Calculated properties

At the r2SCAN level, cubic Laves phase CaPt<sub>2</sub> shows a ν (Hill average) of 0.313, a longitudinal acoustic velocity (polycrystalline average) of 4.279 km s⁻¹, a transverse elastic wave velocity in the polycrystal of 2.233 km s⁻¹ and a θ<sub>D</sub> from elastic constants of 280.0 K.

At the GW (G0W0@PBE) level, triclinic Ge<sub>2</sub>HfSiN<sub>4</sub>O<sub>2</sub> (space group P1, No. 1) (uniaxial strain ∥ [010]: -1%) shows a calculated E<sub>gap</sub> of 4.71 eV.

According to optB88-vdW, rhombohedral Zr<sub>2</sub>Nb<sub>3</sub>N<sub>5</sub> (space group R-3m, No. 166) (remark: doubtful: it includes the strain energy of another functional's geometry) has an E<sub>form</sub> of -1.55 eV per atom.

At the PBEsol level, monoclinic PdNi<sub>2</sub> (space group C2/c, No. 15) (ε<sub>biax</sub> = +1.6% in the (010) plane, all other strains zero) shows a mean NN distance of 2.507 Å, a shortest center-to-vertex distance in the Ni coordination polyhedron of 2.494 Å and a maximum distance from Ni to its first-shell neighbors of 2.644 Å.